Within PBEsol, three-coordinated fluorine in 3.2-nm-thick HfO$_2$ on top of 1.3-nm-thick SiO$_2$ with a dipole potential step of +0.2 V is found to have an equivalent oxide thickness (EOT) of 2.02 nm.